Relaxed structures from a DFT study of Ru at the coincidence interface of Cu(111) with two sheets of 2H-MoS2

They can include metastable forms and reference structures, such as a clean host or a free molecule. Learned potentials proposed many of the starting structures, and made any amorphous part.

A periodic cell (Cu113Mo24RuS48), relaxed in r2SCAN+rVV10 with the first 31 atoms held:
186
Lattice="-10.0695 4.3602 0 1.2587 -10.9005 0 0 0 24.2559" pbc="T T T"
Cu -2.632 -4.004 0.628
Cu -3.869 -6.248 0.667
Cu -1.297 -6.196 0.668
Cu -5.198 -4.065 0.668
Cu -0.071 -3.953 0.667
Cu -3.957 -1.812 0.667
Cu -1.402 -1.752 0.668
Cu 1.121 -10.512 0.813
Cu -2.593 -8.385 0.753
Cu -0.075 -8.361 0.813
Cu -6.429 -6.229 0.761
Cu -7.684 -4.04 0.813
Cu -8.876 -1.82 0.761
Cu -6.446 -1.847 0.753
Cu -7.65 0.378 0.776
Cu -5.177 0.36 0.776
Cu -2.661 0.397 0.761
Cu -6.398 2.511 0.776
Cu -8.927 2.58 0.753
S -2.632 -4.004 22.599
S -2.005 -9.454 22.706
S -7.037 -7.277 22.706
S -3.888 -6.867 22.655
S -0.783 -6.52 22.654
S -8.926 -4.731 22.714
S -5.735 -4.347 22.654
S -7.665 -1.823 22.706
S -4.483 -1.485 22.655
S -1.378 -1.145 22.654
S -9.595 0.699 22.655
S -6.408 1.083 22.722
Cu -2.59 -6.901 2.737
Cu -3.864 -4.746 2.693
Cu -1.352 -4.721 2.695
Cu -5.132 -2.583 2.728
Cu -2.626 -2.554 2.694
Cu -0.123 -2.537 2.738
Cu -1.344 -9.085 2.809
Cu -7.661 -6.907 2.811
Cu -5.119 -6.911 2.765
Cu -0.084 -6.896 2.787
Cu -6.381 -4.753 2.784
Cu -7.647 -2.565 2.809
Cu -8.919 -0.361 2.767
Cu -6.395 -0.388 2.784
Cu -3.877 -0.386 2.764
Cu -1.373 -0.369 2.783
Cu -7.663 1.819 2.786
Cu -5.118 1.814 2.781
Cu -8.905 -4.731 2.851
Cu -0.081 -9.831 4.846
Cu -3.846 -7.634 4.811
Cu -1.336 -7.629 4.828
Cu -5.094 -5.463 4.814
Cu -2.593 -5.455 4.795
Cu -0.094 -5.45 4.822
Cu -6.361 -3.294 4.818
Cu -3.848 -3.295 4.78
Cu -1.352 -3.288 4.796
Cu -7.64 -1.101 4.82
Cu -5.11 -1.123 4.799
Cu -2.597 -1.12 4.811
Cu -0.091 -1.11 4.83
Cu -8.911 1.081 4.812
Cu -6.374 1.078 4.802
Cu -3.853 1.074 4.817
Cu -7.63 3.259 4.825
Cu -7.622 -5.465 4.854
Cu -8.892 -3.273 4.853
Cu -5.095 0.339 6.83
Cu -7.623 0.35 6.843
Cu 1.192 -10.563 6.885
Cu -2.573 -8.362 6.867
Cu -0.062 -8.367 6.88
Cu -6.342 -6.204 6.879
Cu -3.821 -6.191 6.892
Cu -1.328 -6.186 6.899
Cu -7.606 -4.014 6.883
Cu -5.081 -4.023 6.874
Cu -2.583 -4.02 6.897
Cu -0.08 -4.009 6.893
Cu -3.831 -1.854 6.859
Cu -1.33 -1.854 6.896
Cu -8.879 -1.823 6.882
Cu -6.353 -1.844 6.851
Cu -2.581 0.34 6.866
Cu -8.887 2.518 6.875
Cu -6.353 2.525 6.851
Cu -1.299 -9.099 8.904
Cu -7.605 -6.939 8.906
Cu -5.05 -6.939 8.922
Cu -0.041 -6.913 8.944
Cu -6.324 -4.757 8.913
Cu -8.857 -4.734 8.906
Cu -5.084 -2.577 8.908
Cu -7.6 -2.544 8.91
Cu -8.849 -0.355 8.919
Cu -6.34 -0.377 8.851
Cu -3.83 -0.398 8.873
Cu -1.324 -0.403 8.925
Cu -7.602 1.797 8.886
Cu -5.066 1.797 8.867
Cu -2.538 -6.927 8.991
Cu -3.816 -4.759 8.99
Cu -1.312 -4.738 8.994
Cu -2.583 -2.58 8.986
Cu -0.06 -2.572 8.986
Cu -0.028 -9.838 10.909
Cu -7.592 -5.486 10.891
Cu -6.351 -3.307 10.919
Cu -7.509 -1.063 10.95
Cu -5.094 -1.109 10.881
Cu -3.81 1.045 10.877
Cu -6.298 1.083 10.859
Cu -7.57 3.253 10.9
Cu -3.779 -7.716 10.991
Cu -1.228 -7.704 11.032
Cu -5.097 -5.528 10.999
Cu -8.782 -3.305 10.978
Cu -3.882 -3.308 11.038
Cu -2.613 -1.084 10.986
Cu -0.053 -1.063 10.983
Cu -8.797 1.155 11.025
Cu -2.553 -5.51 11.081
Ru 0.066 -5.441 11.076
Cu -1.328 -3.246 11.082
S -3.89 -8.668 13.275
S -0.778 -8.313 13.304
S -5.752 -6.14 13.276
S 0.433 -5.438 13.261
S -7.682 -3.609 13.256
S -4.479 -3.261 13.31
S -6.426 -0.724 13.259
S -3.236 -0.37 13.273
S -0.117 -0.016 13.263
S -8.328 1.807 13.294
S -2.633 -5.772 13.366
S -1.374 -2.917 13.356
Mo 0.928 -9.075 14.848
Mo -7.892 -1.804 14.844
Mo -6.62 1.107 14.841
Mo -4.106 -6.875 14.894
Mo -0.975 -6.533 14.918
Mo -5.995 -4.337 14.861
Mo -2.842 -3.977 14.931
Mo 0.299 -3.617 14.906
Mo -4.731 -1.436 14.852
Mo -1.577 -1.08 14.886
Mo -3.472 1.464 14.856
Mo -8.5 3.651 14.854
S -0.74 -8.377 16.433
S -5.795 -6.147 16.425
S 0.528 -5.446 16.434
S -7.683 -3.617 16.403
S -4.551 -3.234 16.44
S -6.417 -0.707 16.397
S -3.269 -0.348 16.419
S -0.097 0.022 16.416
S -8.269 1.844 16.423
S -5.153 2.183 16.416
S -2.648 -5.803 16.483
S -1.365 -2.876 16.474
S -3.917 -6.93 19.522
S -0.735 -6.567 19.523
S -5.806 -4.372 19.524
S -2.638 -4.005 19.475
S -4.53 -1.435 19.521
S -1.37 -1.077 19.523
S -9.534 0.709 19.521
S -2.012 -9.442 19.552
S -7.053 -7.285 19.552
S -8.93 -4.732 19.564
S -7.657 -1.829 19.551
S -6.413 1.081 19.558
Mo -2.432 -5.818 21.043
Mo -4.306 -3.273 21.044
Mo -1.167 -2.923 21.042
Mo -3.691 -8.725 21.109
Mo -0.542 -8.363 21.114
Mo -8.719 -6.553 21.115
Mo -5.576 -6.183 21.088
Mo -7.456 -3.639 21.114
Mo -9.348 -1.103 21.087
Mo -6.194 -0.732 21.108
Mo -3.051 -0.369 21.087
Mo -8.09 1.801 21.109

A periodic cell (Cu113Mo24RuS48), relaxed in r2SCAN+rVV10 with the first 31 atoms held:
186
Lattice="-10.0695 4.3602 0 1.2587 -10.9005 0 0 0 24.2559" pbc="T T T"
Cu -2.632 -4.004 0.628
Cu -3.869 -6.248 0.667
Cu -1.297 -6.196 0.668
Cu -5.198 -4.065 0.668
Cu -0.071 -3.953 0.667
Cu -3.957 -1.812 0.667
Cu -1.402 -1.752 0.668
Cu 1.121 -10.512 0.813
Cu -2.593 -8.385 0.753
Cu -0.075 -8.361 0.813
Cu -6.429 -6.229 0.761
Cu -7.684 -4.04 0.813
Cu -8.876 -1.82 0.761
Cu -6.446 -1.847 0.753
Cu -7.65 0.378 0.776
Cu -5.177 0.36 0.776
Cu -2.661 0.397 0.761
Cu -6.398 2.511 0.776
Cu -8.927 2.58 0.753
S -2.632 -4.004 22.599
S -2.005 -9.454 22.706
S -7.037 -7.277 22.706
S -3.888 -6.867 22.655
S -0.783 -6.52 22.654
S -8.926 -4.731 22.714
S -5.735 -4.347 22.654
S -7.665 -1.823 22.706
S -4.483 -1.485 22.655
S -1.378 -1.145 22.654
S -9.595 0.699 22.655
S -6.408 1.083 22.722
Cu -2.603 -6.9 2.735
Cu -3.878 -4.743 2.693
Cu -1.365 -4.721 2.694
Cu -5.146 -2.582 2.735
Cu -2.639 -2.556 2.696
Cu -0.134 -2.539 2.736
Cu -1.357 -9.085 2.81
Cu -7.675 -6.907 2.812
Cu -5.13 -6.91 2.766
Cu -0.097 -6.897 2.785
Cu -6.397 -4.752 2.785
Cu -7.66 -2.565 2.809
Cu -8.931 -0.361 2.765
Cu -6.406 -0.387 2.782
Cu -3.89 -0.384 2.765
Cu -1.389 -0.37 2.783
Cu -7.674 1.818 2.787
Cu -5.129 1.814 2.785
Cu -8.92 -4.732 2.852
Cu -3.868 -7.631 4.812
Cu -1.363 -7.629 4.826
Cu -5.124 -5.46 4.815
Cu -2.623 -5.451 4.793
Cu -0.118 -5.45 4.816
Cu -6.388 -3.293 4.826
Cu -3.873 -3.294 4.791
Cu -1.376 -3.292 4.798
Cu -7.661 -1.1 4.816
Cu -5.133 -1.122 4.804
Cu -2.627 -1.123 4.814
Cu -0.12 -1.114 4.827
Cu -8.935 1.079 4.812
Cu -6.396 1.077 4.806
Cu -3.875 1.073 4.821
Cu -7.655 3.261 4.823
Cu -0.109 -9.834 4.85
Cu -7.651 -5.466 4.855
Cu -8.918 -3.274 4.852
Cu -7.657 0.349 6.841
Cu -5.128 0.345 6.84
Cu -6.389 2.534 6.848
Cu 1.153 -10.569 6.884
Cu -2.611 -8.363 6.867
Cu -0.102 -8.377 6.877
Cu -6.385 -6.199 6.882
Cu -3.868 -6.185 6.887
Cu -1.375 -6.173 6.885
Cu -7.644 -4.017 6.885
Cu -5.123 -4.021 6.89
Cu -2.626 -4.013 6.908
Cu -0.118 -4.014 6.895
Cu -3.871 -1.852 6.879
Cu -1.367 -1.856 6.895
Cu -8.904 -1.819 6.87
Cu -6.376 -1.842 6.855
Cu -2.622 0.328 6.878
Cu -8.923 2.516 6.867
Cu -1.373 -9.119 8.914
Cu -7.65 -6.94 8.907
Cu -5.111 -6.932 8.925
Cu -8.892 -4.762 8.913
Cu -6.365 -4.761 8.933
Cu -7.614 -2.563 8.906
Cu -5.125 -2.579 8.947
Cu -6.387 -0.384 8.857
Cu -3.896 -0.402 8.914
Cu -1.378 -0.399 8.935
Cu -8.898 -0.328 8.933
Cu -7.645 1.804 8.872
Cu -5.128 1.796 8.87
Cu -2.627 -6.924 8.975
Ru -0.095 -6.894 8.984
Cu -3.864 -4.751 9.003
Cu -1.367 -4.7 9.016
Cu -2.626 -2.56 9.003
Cu -0.104 -2.55 8.972
Cu -0.095 -9.828 10.914
Cu -7.636 -5.494 10.916
Cu -7.629 -1.086 10.894
Cu -3.893 1.048 10.904
Cu -6.389 1.062 10.851
Cu -7.626 3.235 10.907
Cu -3.84 -7.729 10.988
Cu -5.127 -5.548 11.023
Cu -8.84 -3.313 10.981
Cu -6.406 -3.324 10.964
Cu -5.194 -1.11 10.954
Cu -2.671 -1.07 11.02
Cu -0.1 -1.049 10.985
Cu -8.867 1.141 10.99
Cu -1.297 -7.7 11.053
Cu -2.577 -5.509 11.065
Cu -0.017 -5.433 11.075
Cu -3.916 -3.307 11.058
Cu -1.349 -3.233 11.072
S -7.507 -3.622 13.241
S -3.73 -8.69 13.271
S -0.62 -8.352 13.275
S -5.592 -6.148 13.289
S -2.477 -5.786 13.343
S -4.32 -3.276 13.335
S -9.44 -1.078 13.31
S -6.225 -0.745 13.264
S -3.079 -0.402 13.296
S -8.161 1.797 13.273
S -10.023 4.328 13.263
S -1.228 -2.938 13.35
Mo -8.975 -4.73 14.846
Mo -6.455 1.086 14.842
Mo -2.059 -9.456 14.861
Mo -7.082 -7.266 14.856
Mo -3.938 -6.897 14.89
Mo -0.801 -6.547 14.897
Mo -5.835 -4.349 14.875
Mo -2.678 -4.001 14.94
Mo -7.72 -1.819 14.852
Mo -4.561 -1.459 14.885
Mo -1.411 -1.099 14.895
Mo -9.611 0.726 14.9
S -3.736 -8.736 16.419
S -0.579 -8.386 16.419
S -8.745 -6.528 16.419
S -5.63 -6.171 16.428
S -7.526 -3.63 16.409
S -9.381 -1.101 16.44
S -6.258 -0.722 16.412
S -3.096 -0.36 16.437
S -8.114 1.824 16.418
S -2.472 -5.836 16.474
S -4.383 -3.264 16.462
S -1.198 -2.898 16.479
S -2.008 -9.441 19.55
S -3.913 -6.93 19.521
S -0.731 -6.567 19.523
S -5.803 -4.372 19.524
S -2.634 -4.005 19.473
S -4.527 -1.434 19.521
S -1.366 -1.077 19.524
S -9.53 0.709 19.52
S -7.049 -7.286 19.552
S -8.927 -4.731 19.564
S -7.654 -1.829 19.55
S -6.409 1.082 19.558
Mo -2.431 -5.817 21.042
Mo -4.303 -3.274 21.043
Mo -1.164 -2.925 21.042
Mo -3.686 -8.723 21.107
Mo -0.54 -8.363 21.114
Mo -8.716 -6.553 21.115
Mo -5.574 -6.183 21.087
Mo -7.454 -3.639 21.115
Mo -9.345 -1.103 21.086
Mo -6.193 -0.733 21.109
Mo -3.049 -0.368 21.087
Mo -8.089 1.801 21.109

A periodic cell (Cu113Mo24RuS48), relaxed in r2SCAN+rVV10 with the first 31 atoms held:
186
Lattice="-10.0695 4.3602 0 1.2587 -10.9005 0 0 0 24.2559" pbc="T T T"
Cu -2.632 -4.004 0.628
Cu -3.869 -6.248 0.667
Cu -1.297 -6.196 0.668
Cu -5.198 -4.065 0.668
Cu -0.071 -3.953 0.667
Cu -3.957 -1.812 0.667
Cu -1.402 -1.752 0.668
Cu 1.121 -10.512 0.813
Cu -2.593 -8.385 0.753
Cu -0.075 -8.361 0.813
Cu -6.429 -6.229 0.761
Cu -7.684 -4.04 0.813
Cu -8.876 -1.82 0.761
Cu -6.446 -1.847 0.753
Cu -7.65 0.378 0.776
Cu -5.177 0.36 0.776
Cu -2.661 0.397 0.761
Cu -6.398 2.511 0.776
Cu -8.927 2.58 0.753
S -2.632 -4.004 22.599
S -2.005 -9.454 22.706
S -7.037 -7.277 22.706
S -3.888 -6.867 22.655
S -0.783 -6.52 22.654
S -8.926 -4.731 22.714
S -5.735 -4.347 22.654
S -7.665 -1.823 22.706
S -4.483 -1.485 22.655
S -1.378 -1.145 22.654
S -9.595 0.699 22.655
S -6.408 1.083 22.722
Cu -2.62 -6.891 2.734
Cu -3.897 -4.734 2.697
Cu -1.38 -4.713 2.693
Cu -5.163 -2.575 2.739
Cu -2.66 -2.547 2.696
Cu -0.153 -2.53 2.73
Cu -1.376 -9.077 2.807
Cu -7.693 -6.9 2.809
Cu -5.147 -6.903 2.764
Cu -0.114 -6.888 2.784
Cu -6.415 -4.745 2.785
Cu -7.678 -2.56 2.811
Cu -8.947 -0.355 2.762
Cu -6.423 -0.381 2.785
Cu -3.909 -0.379 2.767
Cu -1.411 -0.363 2.787
Cu -7.691 1.827 2.782
Cu -5.146 1.821 2.784
Cu -8.94 -4.724 2.853
Cu -3.902 -7.616 4.807
Cu -1.394 -7.614 4.823
Cu -5.159 -5.446 4.815
Cu -2.652 -5.435 4.791
Cu -0.148 -5.435 4.813
Cu -6.421 -3.282 4.83
Cu -3.91 -3.277 4.802
Cu -1.413 -3.271 4.79
Cu -7.696 -1.09 4.818
Cu -5.168 -1.108 4.814
Cu -2.668 -1.108 4.824
Cu -0.157 -1.096 4.824
Cu -8.97 1.096 4.798
Cu -6.43 1.091 4.803
Cu -3.91 1.086 4.821
Cu -7.688 3.274 4.818
Cu -0.148 -9.817 4.853
Cu -7.687 -5.454 4.852
Cu -8.952 -3.261 4.855
Cu -7.718 0.375 6.827
Cu -5.173 0.36 6.843
Cu -6.44 2.551 6.84
Cu 1.095 -10.544 6.882
Cu -2.66 -8.339 6.856
Cu -0.154 -8.341 6.884
Cu -6.431 -6.179 6.876
Cu -3.913 -6.162 6.879
Cu -1.412 -6.149 6.881
Cu -7.695 -4.008 6.888
Cu -5.169 -4 6.9
Cu -2.675 -3.988 6.909
Cu -0.171 -3.982 6.874
Cu -8.962 -1.803 6.878
Cu -6.438 -1.839 6.863
Cu -3.932 -1.828 6.909
Cu -1.432 -1.827 6.898
Cu -2.671 0.356 6.886
Cu -8.983 2.549 6.852
Cu -1.432 -9.077 8.907
Cu -7.714 -6.894 8.896
Cu -5.17 -6.895 8.908
Cu -2.661 -6.884 8.937
Cu -0.167 -6.872 8.922
Cu -8.985 -4.727 8.906
Cu -6.435 -4.733 8.944
Cu -7.726 -2.563 8.919
Ru -6.463 -0.352 8.933
Cu -9.006 -0.327 8.911
Cu -5.186 1.848 8.872
Cu -7.727 1.856 8.861
Cu -3.926 -4.726 9.007
Cu -1.426 -4.688 8.984
Cu -5.192 -2.57 8.998
Cu -2.693 -2.538 9.021
Cu -0.175 -2.513 8.955
Cu -3.928 -0.373 8.955
Cu -1.436 -0.369 8.953
Cu -0.197 -9.776 10.934
Cu -3.921 -7.651 10.943
Cu -1.401 -7.639 10.947
Cu -7.736 -5.454 10.915
Cu -8.996 -3.275 10.914
Cu -6.493 1.148 10.929
Cu -3.991 1.112 10.928
Cu -7.704 3.291 10.889
Cu -5.199 -5.499 11.024
Cu -2.636 -5.469 11.049
Cu -0.132 -5.419 10.992
Cu -6.519 -3.309 11.008
Cu -7.778 -1.081 10.956
Cu -0.162 -1.016 10.988
Cu -8.952 1.165 10.951
Cu -3.969 -3.279 11.084
Cu -1.395 -3.21 11.062
Cu -5.294 -1.079 11.063
Cu -2.736 -1.036 11.053
S -3.566 -8.793 13.244
S -0.435 -8.435 13.242
S -7.998 1.727 13.243
S -5.446 -6.202 13.289
S -2.336 -5.851 13.32
S -7.31 -3.686 13.273
S -1.09 -3.002 13.342
S -9.257 -1.157 13.264
S -6.032 -0.834 13.306
S -2.931 -0.484 13.321
S -9.876 4.261 13.259
S -4.178 -3.337 13.366
Mo -6.927 -7.34 14.837
Mo -8.811 -4.795 14.84
Mo -6.297 1.014 14.838
Mo -1.891 -9.528 14.858
Mo -3.784 -6.98 14.865
Mo -0.638 -6.617 14.861
Mo -5.67 -4.42 14.905
Mo -2.528 -4.074 14.938
Mo -7.563 -1.889 14.863
Mo -4.392 -1.534 14.928
Mo -1.258 -1.168 14.897
Mo -9.452 0.646 14.873
S -3.576 -8.806 16.405
S -0.417 -8.439 16.402
S -8.583 -6.597 16.41
S -5.469 -6.266 16.423
S -2.312 -5.922 16.447
S -7.374 -3.698 16.425
S -9.242 -1.171 16.421
S -6.108 -0.784 16.43
S -7.969 1.749 16.399
S -4.214 -3.347 16.493
S -1.033 -2.978 16.466
S -2.925 -0.413 16.456
S -3.908 -6.931 19.52
S -0.727 -6.568 19.523
S -5.798 -4.374 19.523
S -2.628 -4.008 19.475
S -4.522 -1.436 19.52
S -1.362 -1.08 19.524
S -9.525 0.707 19.521
S -2.004 -9.443 19.55
S -7.044 -7.288 19.551
S -8.923 -4.734 19.564
S -7.65 -1.831 19.551
S -6.405 1.081 19.558
Mo -2.427 -5.819 21.043
Mo -4.301 -3.275 21.043
Mo -1.16 -2.925 21.043
Mo -3.684 -8.724 21.109
Mo -0.537 -8.364 21.115
Mo -8.713 -6.555 21.114
Mo -5.571 -6.184 21.086
Mo -7.451 -3.641 21.115
Mo -9.343 -1.104 21.088
Mo -6.189 -0.733 21.107
Mo -3.046 -0.37 21.087
Mo -8.086 1.801 21.11

A periodic cell (Cu113Mo24RuS48), relaxed in r2SCAN+rVV10 with the first 31 atoms held:
186
Lattice="-10.0695 4.3602 0 1.2587 -10.9005 0 0 0 24.2559" pbc="T T T"
Cu -2.632 -4.004 0.628
Cu -3.869 -6.248 0.667
Cu -1.297 -6.196 0.668
Cu -5.198 -4.065 0.668
Cu -0.071 -3.953 0.667
Cu -3.957 -1.812 0.667
Cu -1.402 -1.752 0.668
Cu 1.121 -10.512 0.813
Cu -2.593 -8.385 0.753
Cu -0.075 -8.361 0.813
Cu -6.429 -6.229 0.761
Cu -7.684 -4.04 0.813
Cu -8.876 -1.82 0.761
Cu -6.446 -1.847 0.753
Cu -7.65 0.378 0.776
Cu -5.177 0.36 0.776
Cu -2.661 0.397 0.761
Cu -6.398 2.511 0.776
Cu -8.927 2.58 0.753
S -2.632 -4.004 22.599
S -2.005 -9.454 22.706
S -7.037 -7.277 22.706
S -3.888 -6.867 22.655
S -0.783 -6.52 22.654
S -8.926 -4.731 22.714
S -5.735 -4.347 22.654
S -7.665 -1.823 22.706
S -4.483 -1.485 22.655
S -1.378 -1.145 22.654
S -9.595 0.699 22.655
S -6.408 1.083 22.722
Cu -2.64 -6.882 2.732
Cu -3.917 -4.721 2.694
Cu -1.402 -4.707 2.69
Cu -5.186 -2.561 2.741
Cu -2.679 -2.538 2.692
Cu -0.168 -2.522 2.73
Cu -1.394 -9.07 2.812
Cu -7.709 -6.889 2.812
Cu -5.166 -6.89 2.768
Cu -0.137 -6.882 2.78
Cu -6.435 -4.731 2.788
Cu -7.701 -2.545 2.814
Cu -6.442 -0.369 2.793
Cu -3.929 -0.369 2.77
Cu -1.427 -0.355 2.787
Cu -8.966 -0.345 2.761
Cu -7.705 1.836 2.788
Cu -5.166 1.83 2.789
Cu -8.961 -4.717 2.852
Cu -3.943 -7.597 4.812
Cu -1.44 -7.6 4.819
Cu -5.203 -5.42 4.816
Cu -2.699 -5.417 4.784
Cu -0.19 -5.419 4.8
Cu -3.952 -3.253 4.794
Cu -1.449 -3.253 4.774
Cu -8.999 -3.243 4.848
Cu -6.466 -3.25 4.832
Cu -7.735 -1.062 4.831
Cu -5.208 -1.084 4.825
Cu -2.704 -1.091 4.817
Cu -0.187 -1.081 4.825
Cu -8.997 1.116 4.806
Cu -6.464 1.112 4.822
Cu -3.952 1.099 4.827
Cu -7.722 3.297 4.827
Cu -0.182 -9.807 4.859
Cu -7.725 -5.432 4.857
Cu 1.052 -10.527 6.901
Cu -2.729 -8.326 6.861
Cu -0.222 -8.331 6.876
Cu -6.499 -6.144 6.887
Cu -3.993 -6.132 6.876
Cu -1.482 -6.131 6.86
Cu -7.761 -3.961 6.881
Cu -5.238 -3.954 6.888
Cu -2.735 -3.955 6.878
Cu -0.222 -3.959 6.85
Cu -9.025 -1.777 6.869
Cu -6.495 -1.784 6.89
Cu -3.989 -1.794 6.913
Cu -1.484 -1.796 6.874
Cu -7.756 0.406 6.871
Cu -5.239 0.384 6.879
Cu -2.74 0.373 6.888
Cu -9.021 2.575 6.868
Cu -6.496 2.582 6.863
Cu -1.525 -9.056 8.91
Cu 1.02 -9.053 8.898
Cu -5.3 -6.873 8.943
Cu -2.777 -6.861 8.906
Cu -0.25 -6.853 8.882
Cu -6.516 -4.683 8.917
Cu -1.498 -4.66 8.932
Cu -7.782 -2.501 8.917
Cu -0.248 -2.481 8.902
Cu -9.053 -0.295 8.887
Cu -6.541 -0.315 8.935
Cu -1.52 -0.319 8.937
Cu -7.792 1.901 8.917
Cu -5.291 1.855 8.9
Cu -7.755 -6.884 8.969
Cu -4 -4.676 8.958
Cu -5.272 -2.507 8.994
Cu -2.757 -2.487 8.995
Cu -4.044 -0.325 8.982
Cu -0.291 -9.704 10.941
Cu -4.09 -7.591 10.923
Cu -1.53 -7.572 10.889
Cu -7.813 -5.388 10.903
Cu -5.271 -5.422 10.941
Cu -0.224 -5.392 10.915
Cu -9.095 -3.225 10.883
Cu -7.862 -1.044 10.93
Cu -0.296 -0.991 10.928
Cu -9.074 1.197 10.889
Cu -6.627 1.174 10.926
Cu -2.72 -5.428 10.984
Cu -6.59 -3.256 10.991
Cu -4.025 -3.237 11.043
Cu -1.477 -3.196 11.006
Cu -5.375 -1.03 11.031
Cu -2.814 -0.982 11.034
Cu -4.111 1.187 10.978
Ru -7.905 3.378 11.855
S -7.765 1.512 13.146
S -9.719 4.152 13.13
S -0.25 -8.581 13.209
S -5.204 -6.327 13.162
S -2.15 -5.992 13.247
S -7.129 -3.804 13.242
S -9.059 -1.298 13.212
S -4.621 1.937 13.247
S -4.014 -3.443 13.317
S -0.921 -3.12 13.27
S -5.857 -0.954 13.293
S -2.773 -0.606 13.301
Mo -7.991 3.419 14.739
Mo -3.59 -7.123 14.812
Mo -0.457 -6.749 14.807
Mo -8.622 -4.92 14.788
Mo -5.492 -4.553 14.84
Mo -7.381 -2.015 14.829
Mo -1.081 -1.305 14.836
Mo -9.28 0.515 14.804
Mo -6.101 0.876 14.828
Mo -2.958 1.24 14.835
Mo -2.351 -4.204 14.864
Mo -4.226 -1.661 14.9
S -5.304 -6.414 16.332
S -7.807 1.64 16.324
S -9.636 4.155 16.316
S -0.223 -8.56 16.364
S -2.131 -6.042 16.387
S -7.186 -3.838 16.376
S -4.032 -3.493 16.437
S -0.859 -3.111 16.395
S -9.073 -1.292 16.37
S -5.938 -0.923 16.417
S -2.736 -0.554 16.423
S -4.646 1.975 16.383
S -3.903 -6.934 19.52
S -0.721 -6.571 19.523
S -5.792 -4.377 19.523
S -2.621 -4.01 19.475
S -4.515 -1.44 19.52
S -1.355 -1.083 19.524
S -9.52 0.705 19.521
S -1.997 -9.445 19.551
S -7.039 -7.29 19.551
S -8.917 -4.737 19.564
S -7.645 -1.833 19.551
S -6.401 1.079 19.556
Mo -2.424 -5.82 21.043
Mo -4.297 -3.277 21.042
Mo -1.158 -2.926 21.044
Mo -3.681 -8.727 21.109
Mo -0.533 -8.365 21.114
Mo -8.709 -6.557 21.115
Mo -5.568 -6.185 21.087
Mo -7.447 -3.642 21.114
Mo -9.34 -1.106 21.087
Mo -6.186 -0.735 21.107
Mo -3.042 -0.372 21.086
Mo -8.082 1.799 21.109
